Simulation summary

tetragonal CaCo2SiP in I4mm, (100) facet, 5.7 Å film by LDA → E_vac − E_F 4.17 eV
Ca8Ga2Si in C2/m, (110) surface, 9.9 Å film by r2SCAN → E_vac − E_F 2.83 eV
rhombohedral Rh-Zn-Sn compound Rh2ZnSn4 in R-3m, (10-11) facet, 3.7 Å film by HSE06 → E_vac − E_F 4.32 eV
FePt2, (10-10) film, about 13 Å thick, with Mn for the outermost Fe by HISS → E_vac − E_F 4.77 eV
Mg4ZnSn3 in P4/mmm, (110) surface, 6.8 Å film by rev-vdW-DF2 → E_vac − E_F 4.15 eV
tetragonal Sc-Hf-Ni compound Sc4HfNi5 in P4/mmm, (110) facet, 8.8 Å film by r2SCAN → E_vac − E_F 3.57 eV
monoclinic Sc4TiO4Se4 in C2/m, (100) facet, 19.7 Å film by PBEsol → E_vac − E_F 3.91 eV
TaNi2Ga in Fm-3m, (110) surface, 4.2 Å film by r2SCAN → E_vac − E_F 4.75 eV
cobalt platinum nickel silicide CoPt2Ni2Si4, film, in (11-20) orientation,, about 8 Å thick, with Mo for the outermost Co by PBEsol → E_vac − E_F 4.92 eV
monoclinic Ca-Rh-Sn compound Ca3RhSn3 in C2/m, (001) facet, 14.2 Å film by rVV10 → E_vac − E_F 3.77 eV
Nb4CrN5 in I4/m, (100) surface, 3.4 Å film by PBEsol → E_vac − E_F 3.13 eV
monoclinic Sc3SiSe in P21/m, (001) facet, 15.1 Å film by HSE12 → E_vac − E_F 3.13 eV